First-principles data

Ca6In3Al in P21/m was studied in r2SCAN, where its average Bader volume per Ca atom equals 17.0 Å^3, its average Bader volume per In atom equals 47.9 Å^3 and its average Bader volume per Al atom equals 50.3 Å^3. Within r2SCAN, AgZrGe2O7 in C2 is found to have a main component Vzz of the EFG tensor at Ag of -11.6 ×10²¹ V/m², a η of the EFG at Ag of 0.15, a main component Vzz of the EFG tensor at Zr of 6.52 ×10²¹ V/m², a η of the EFG at Zr of 0.29, a magnitude of the Zr quadrupole coupling constant of 27.8 MHz and a highest nuclear quadrupole resonance frequency of zirconium of 8.19 MHz.